First-principles data

With PBE, we obtain for CaPbCuO3 [Imm2] (at 2.5 GPa) a DOS within ~0.2 eV of E_F of 0.143 states/eV per atom. With LDA (VWN), we obtain for CoPt2Ni [Cm, No. 8] a DOS within ~0.2 eV of E_F of 1.245 states/eV per atom, an average band velocity magnitude at E_F of 2.741 10⁵ m/s, a spin polarisation of the electronic states near the Fermi level of -47.61 % and a maximum spin magnetic moment on a single atom of 1.830 Bohr magnetons. With LDA (VWN), we obtain for Sc2AlP3 [P-6m2, No. 187] (at 5 GPa) a DOS within ~0.2 eV of E_F of 0.198 states/eV per atom. With RPBE, we obtain for CeCu3GaAl [P2/m, No. 10] (+2.4% biaxial strain in the (010) plane) (remark: doubtful) a DOS within ~0.2 eV of E_F of 1.008 states/eV per atom.